Computed values

Q: What does r²SCAN+rVV10 give for a free-standing (112) film of 8 cation layers cut from tetragonal (P42/nmc) HfO2 (indexed on a 3.6 × 3.6 × 5.2 Å cell, with 1 NH3 taken up on each face per 36 Å² cell) (remark: not checked against measurements; it may have no barrier to the lower form; only metastable)?
A: The change from the bulk in the spacing between cation layers 1 and 2 (counted from the surface, mean of both faces) is -8.4 %, the change from the bulk in the spacing between cation layers 2 and 3 (counted from the surface, mean of both faces) is 4.0 %, the change from the bulk in the spacing between cation layers 3 and 4 (counted from the surface, mean of both faces) is 0.2 % and the change from the bulk in the spacing between cation layers 4 and 5 (counted from the surface, mean of both faces) is 0.1 %.